First-principles data

With HSE06, we obtain for the As2 Mg2 Pd3(100) surface [C2/m, no. 12] (9.5 Å film) (remark: doubtful: it includes the strain energy of another functional's geometry) a surface energy of 0.77 J/m². With SevenNet-l3i5 (machine-learned potential), we obtain for the Cu1 Fe1 Sb1(11-20) surface [R3m, no. 160] (6.1 Å film) (remark: doubtful: the cells may differ in a second way, such as a distortion that only some of them made, so their differences needn't come from the stated change) a surface energy of 0.65 J/m². Calculations on the (010) surface of GaAl4P2Sb3 [Cm] (6.2 Å film) with HSE06 yield a surface energy of 0.70 J/m². Calculations on the Au1 Fe2 Pd8(100) surface [C2/m, no. 12] (13.2 Å film) with HSE06 (remark: doubtful: it includes the strain energy of another functional's geometry) yield a surface energy of 1.71 J/m². With HSE06, we obtain for the Ir3 Mg2 Sb1(10-10) surface [P-3m1, no. 164] (15.3 Å film) (remark: doubtful: it includes the strain energy of another functional's geometry) a surface energy of 1.62 J/m². With HSE06, we obtain for the As4 Ca1 Cu8(101) surface [I4/m, no. 87] (7.1 Å film) (remark: doubtful: it includes the strain energy of another functional's geometry) a surface energy of 0.82 J/m². Calculations on the Ba2 In4 Ir1 Pd1(010) surface [Amm2, no. 38] (9.0 Å film) with r2SCAN+D3(BJ)-ATM (remark: doubtful: it includes the strain energy of another functional's geometry) yield a surface energy of 0.98 J/m². With LDA, we obtain for the (0001) face of gold (Au) [Fm-3m, no. 225] (9.8 Å film) (remark: doubtful: it includes the strain energy of another functional's geometry) a surface energy of 1.16 J/m². As measured, Au (Fm-3m) has a mean surface energy of 1.39 J/m² (polycrystal). With HSE06, we obtain for the (001) surface of ScSe2 [C2/m] (15.7 Å film) a surface energy of 0.32 J/m². Calculations on the Au1 C2 Si1 V4(11-20) surface [P-6m2, no. 187] (5.8 Å film) with r2SCAN yield a surface energy of 2.65 J/m². Calculations on the half-Heusler NbCoGe(110) surface (18.0 Å film) with r2SCAN+rVV10 (remark: doubtful: it includes the strain energy of another functional's geometry) yield a surface energy of 2.93 J/m². Calculations on the (11-20) surface of SmPdP [P63/mmc] (4.1 Å film) with MACE-MPA-0 (machine-learned potential) yield a surface energy of 1.27 J/m². With r2SCAN+D4, we obtain for the (10-10) surface of Ca2Mg3Ag [P63/mmc] (5.3 Å film) (remark: doubtful: it includes the strain energy of another functional's geometry) a surface energy of 0.70 J/m². Calculations on the (100) surface of Sc2Pt5Zn [Pbam] (13.9 Å film) with OFR2 (remark: doubtful: it includes the strain energy of another functional's geometry) yield a surface energy of 2.10 J/m². With EAM (force field), we obtain for the Ag3 Au2 Mg2(100) surface [C2/m, no. 12] (4.4 Å film) a surface energy of 0.72 J/m². With HSE06, we obtain for the ordered Sr3In0.5Al0.5(100) surface [I4/mmm, no. 139] (8.6 Å film) (remark: doubtful: it includes the strain energy of another functional's geometry) a surface energy of 0.43 J/m².